Computed values

formula & system & functional & result \\
\hline
gaseous SnMe3I & - & PBE0-D3(BJ) & Sn-C bond distance, center to ligand 2.138 angstrom; Sn-I bond distance, center to ligand 2.715 angstrom; IAO partial charge of the central Sn atom 1.09 e; atoms-in-molecules (AIM) charge of the central Sn atom 1.55 e \\
gaseous SnMeF3 & - & PBE0-D3(BJ) & Sn-C bond distance, center to ligand 2.104 angstrom; Sn-F bond distance, center to ligand 1.900 angstrom; IAO partial charge of the central Sn atom 1.97 e; atoms-in-molecules (AIM) charge of the central Sn atom 2.37 e \\
gaseous Sn(vinyl)4 & - & PBE0-D3(BJ) & Sn-C bond distance, center to ligand 2.132 angstrom; IAO partial charge of the central Sn atom 1.13 e; atoms-in-molecules (AIM) charge of the central Sn atom 1.66 e \\
gaseous Sn(vinyl)2 & name: divinyltin & ωB97X-D3(BJ) & centre-to-ligand Sn–C distance 2.156 angstrom; bond angle ∠(C–Sn–C) 96 deg \\
gaseous SnEt2 & name: diethyltin & ωB97X-D3(BJ) & centre-to-ligand Sn–C distance 2.180 angstrom; bond angle ∠(C–Sn–C) 93 deg \\
gaseous SnMe2Br & name: bromodimethyltin & ωB97X-D3(BJ) & centre-to-ligand Sn–C distance 2.149 angstrom; Sn–Br interatomic distance 2.493 angstrom; bromine–tin–carbon angle 104 deg; bond angle ∠(C–Sn–C) 111 deg \\